{"formula": "thermal ALD of Rh on Rh(111) from Rh(CH2CHCHCH2)Cp, then chd", "case": "doses: 10 Pa for 2 s then 100 Pa for 10 s, with 5 s purges, chd: 1,3-cyclohexadiene", "xc": "a mean-field microkinetic model on optB88-vdW//rev-vdW-DF2 (worse than guessing on published processes)", "remark": "this model missed its lab check; the precursor already loosens a ligand as it lands; the model has no sink for the precursor's carbon, so any that stays limits growth; self-limited growth, with solid C favoured; not yet steady", "net Rh growth per cycle at 100 °C [atoms/nm²]": 0.44}
{"formula": "[RhCl(CO)2]2/purge/Si2H6/purge sequence for thermal RhSi ALD on MnP-structured RhSi(011) with Si termination (cell axes b < a < c)", "case": "doses: 10 Pa for 2 s then 100 Pa for 10 s, with 5 s purges", "xc": "a mean-field microkinetic model on optB88-vdW//rev-vdW-DF2 (worse than guessing on published processes)", "remark": "this model missed its lab check; growth from the precursor alone may be false; the model has no sink for the precursor's carbon, so any that stays limits growth; some by-products' volatility is assumed; saturation is unsure, as dense layers rebuild the surface; unlimited, CVD-like growth from an endless supply of gas; the amount may depend on the film's assumed reach", "net Rh growth per cycle at 400 °C [atoms/nm²]": 40, "net Si growth per cycle at 400 °C [atoms/nm²]": 53}